formula	symmetry	system	method	remark	result
clean Mo(110)	-	HfCl4 adsorbed on a full inhibitor layer of bis(dimethylamino)dimethylsilane (bound by SiMe2(NMe2)2 → SiC6H17N2* + ½ H2; 2.0 per nm²), less one molecule per cell,, slab cell with a surface area of 1.54 nm²	r2SCAN+rVV10	not checked against measurements	energy of molecular adsorption, with negative values meaning bound -2.98 eV
clean Cu(111)	-	reaction HfI4 → HfI3* + I* at a full inhibitor layer of acetic acid (bound by AcOH → C2H3O2* + ½ H2; 6.7 per nm²), less one molecule per cell,, slab cell with a surface area of 1.48 nm²	optB88-vdW//r2SCAN+rVV10	not checked against measurements; the inhibitors move aside, over an unknown barrier	reaction energy from the separated reactants to the adsorbed products -2.55 eV
the gas-phase dissociation SeOF3⁻ → SeOF2⁻ + F	-	-	ωB97M-V//ωB97X-D3(BJ)	not checked against measurements	reaction energy for dissociation at 0 K 3.97 eV
4H-SiC	P63mc	O on C's site, 4H polytype, charge 0, Cs symmetry	DFT (r2SCAN)	-	⟨d(O–Si)⟩ over 2 Si neighbors of the defect O 1.676 Å; total spin moment m_spin 0 μ_B
zinc-blende SiGe	F-43m	interstitial C, an ordered alloy, net spin 1 μB at charge +1 and 0 μB at charge 0	HISS	-	mass-weighted structural difference ΔQ = (Σ mi ΔR_i²)^½ between charge states +1 and 0 1.17 amu^½ Å; max. atomic displacement, +1/0 0.06 Å
0.25 ML O(fcc)/Ir(111)-(2×2)	-	surface Ir atom (bonded to H and 9 Ir; 1.2 Å below the adsorbate-free surface's top heavy atom; one of 2 alike) beside intact adsorbed HfCp(NMe2)3, coverage 0.98 × 10¹⁴ cm⁻²	r2SCAN on r2SCAN+rVV10 geometries	-	initial-state Bader charge of Ir (no core hole) -0.04 e; atoms-in-molecules (AIM) charge on Ir with the core vacancy present and its charge counted -0.21 e
amorphous mixed oxide of indium, gallium and zinc in the atomic proportions 4:2:3	-	O atom (neighbours Zn at 1.95 Å (which has 5 O), In at 2.04 Å (5 O), In at 2.12 Å (6 O); 2.78 Å from the defect) at an O vacancy (charge 0; the missing O was bonded to 4 In; nearest metals In at 2.2 Å, In at 2.2 Å, In at 2.4 Å, In at 2.4 Å and In at 3.1 Å), broadened by 1 eV, energy scale aligned to the experimental peak of ZnO	r2SCAN with half a core hole	such values missed their lab check; a learned potential made the glass	photon energy at which the O K-edge absorption cross section first reaches 0.25 Mb 530.58 eV; absorption-weighted mean photon energy ⟨E⟩ at the O K edge from 528 to 548 eV 538.58 eV; X-ray absorption peak energy Ep (O K edge, 1st of 4 peaks) 533.5 eV; energy of the 2nd of 4 peaks in the O K-edge XANES 536.3 eV; energy of the 3rd of 4 peaks in the O K-edge XAS spectrum 538.8 eV; O K-edge XANES peak energy (peak 4 of 4) 543.0 eV
NbOF⁻(g) → NbF(g) + O⁻(g)	-	-	ωB97M-V//ωB97X-D3(BJ)	not checked against measurements; unsure, as CCSD(T) disagrees; a ground state's spin is unsure	reaction energy for dissociation at 0 K 7.28 eV
(31-42) twin-matrix interface in HCP titanium	-	-	PBEsol + Landauer transport	the same calculation in r2SCAN missed its lab check; may depend on the cell's size; its magnetic state is unsure	area-specific resistance 2.59 fΩ m²; mean electron reflection probability 62.1 %; areal Landauer conductance 0.2396 ×10¹⁵ S/m²
amorphous mixed oxide of indium, gallium and zinc in the atomic proportions 2:1:2	-	O atom (bonded to 2 In and 2 Zn; 3.43 Å from the defect) at an O vacancy holding one H (charge -1; as H on metal; the missing O was bonded to 3 In and 1 Ga; nearest metals Ga at 1.6 Å, In at 2.2 Å, In at 2.4 Å, In at 2.5 Å and Ga at 3.4 Å)	LAK on r2SCAN geometries	such values missed their lab check; a learned potential made the glass; the structure isn't a minimum in HSE06; it may ionize in a larger cell; metals trap two of the electrons, and in HSE06 such forms are almost never as stable as charge +1	C_Q (e²qQ/h) of ¹⁷O 2.35 MHz
the reaction Mo(PF3)* → Mo* + PF3* on Si-terminated Mo3Si(110)	-	-	harmonic transition-state theory on r2SCAN+rVV10//rev-vdW-DF2	the same calculation in rev-vdW-DF2 missed its lab check on barriers; no saddle was found on the path	decadic logarithm of the forward rate coefficient in s⁻¹ at 200 °C 0.6; decadic logarithm of the forward rate coefficient in s⁻¹ at 300 °C 3.1; decadic logarithm of the forward rate coefficient in s⁻¹ at 400 °C 4.9; log10 of the reverse rate constant in s⁻¹ at 300 °C, per site at unit coverages 2.8
reaction Ni(acac)* → Ni* + acac* on Ni(111)	-	acac: acetylacetonate	optB88-vdW//rev-vdW-DF2	the same calculation in rev-vdW-DF2 missed its lab check	energy barrier for the surface reaction from the adsorbed initial state 0.82 eV
Ti-doped Σ5 (210)[001] symmetric tilt grain boundary in fcc Rh	-	Rh-site substitution, solute areal density 3.1 nm⁻²	PBEsol + Landauer transport	the same calculation in r2SCAN missed its lab check on pure metals' clean boundaries; may not be converged	excess specific resistance relative to the clean boundary 0.166 fΩ m²; area-specific resistance 0.484 fΩ m²; mean electron reflection probability 53.1 %; areal Landauer conductance 1.098 ×10¹⁵ S/m²
gas-phase negative ion formation via e⁻ + TaOF2 → TaF2⁻ + O	-	-	r2SCAN-D4//ωB97X-D3(BJ)	not checked against measurements; a ground state's spin is unsure	thermochemical threshold at 0 K 7.06 eV
fluorinated w-ZnO(10-10) (11.9 F/nm²)	-	ligand transfer F* + B(CH3)3 → CH3* + BF(CH3)2, which hands CH3 to a top Zn atom (originally bonded to 4 F and 1 O), A = 1.34 nm² per surface cell	r2SCAN+rVV10	this method missed its lab check on barriers; the surface is metastable, as it has a lower form	intrinsic activation energy (relative to the adsorbed reactant) 0.61 eV; energy of the TS referenced to the separated reactants 0.11 eV; reverse barrier from the adsorbed products 0.74 eV; overall barrier including desorption (largest rise from any state to a later one) 0.62 eV
N2H4* → 2 NH2* on Ru(10-11)	-	-	RPBE//rev-vdW-DF2	not checked against measurements	reaction energy E_rxn, non-interacting separate adsorbates -2.00 eV